Calculated properties

When HfTiZr<sub>2</sub>S<sub>6</sub>Se<sub>2</sub> (Cm) is calculated with optB88-vdW (remark: doubtful: it includes the strain energy of another functional's geometry), the energy of mixing from HfZrS3Se and TiZrS3Se in the Pm structure is 3.983 meV/atom.